With r2SCAN+rVV10, we obtain for cubic AgRb (space group Fm3̄m, no. 225) a volume per atom of 45.0 Å3/atom.
Calculations on monoclinic PtSi₂As₂ (space group Cc, no. 9) with r2SCAN+rVV10 yield a volume per atom of 18.4 Å3/atom.
Calculations on tetragonal Ga₃Mn₅ (space group P4/mmm, no. 123) with r2SCAN meta-GGA yield a volume per atom of 14.5 Å3/atom.
With r2SCAN meta-GGA, we obtain for monoclinic YAsOSe₂ (space group P2/c, no. 13) a volume per atom of 22.0 Å3/atom.
Calculations on rhombohedral Ti₇C₄O₆ (space group R3̄m, no. 166) with r2SCAN+rVV10 yield a volume per atom of 10.9 Å3/atom.
Calculations on Li2BaTe2 (space group P-3m1) with DFT (PBE) yield a volume per atom of 31.5 Å3/atom.
With r2SCAN meta-GGA, we obtain for tetragonal Co₂NaRbO₄ (space group I4̄, no. 82) a volume per atom of 14.4 Å3/atom.
With r2SCAN meta-GGA, we obtain for Ir3As2P4 (space group P21/c) a volume per atom of 16.0 Å3/atom.